- GaS6Y3 [Cmc21], (1 1 0) facet, S-terminated, with Y beneath, from the bulk band edges: r2SCAN conduction band minimum below the vacuum level 3.47 eV
- BaF4 [P21/m], (0 1 0) facet, BaF4-terminated, with BaF4 beneath, from the bulk band edges: HSE06 conduction band minimum below the vacuum level 5.43 eV
- BiMgSbSr2 [Cmc21], (1 0 0) facet, BiMgSbSr2-terminated, with BiMgSbSr2 beneath, from the bulk band edges: r2SCAN+rVV10 conduction band minimum below the vacuum level 2.86 eV
- ZrVF6 [Fm-3m], (100) surface, ending in half a plane of F over ZrVF4, 2 F and ZrVF4, from the bulk band edges: r2SCAN+U conduction band minimum below the vacuum level 2.88 eV
- HoFeO3 [Pnma], (100) surface, ending in 2 O over Ho, from the bulk band edges: r2SCAN+U (remark: 4f levels left out) conduction band minimum below the vacuum level 3.60 eV
- Cu2GaInSe2Te2 [C2], (1 1 -1) facet, Cu-terminated, with Te beneath, from the bulk band edges: HSE06 conduction band minimum below the vacuum level 4.25 eV
- Ba2GdNbO6 [I4/m], (001) surface, ending in O over 2 Ba, from the bulk band edges: HSE06 conduction band minimum below the vacuum level 0.27 eV
- Ba3CaRuO6 [R-3c], (10-11) surface, ending in O over BaCa, from the bulk band edges: HSE06 conduction band minimum below the vacuum level 0.93 eV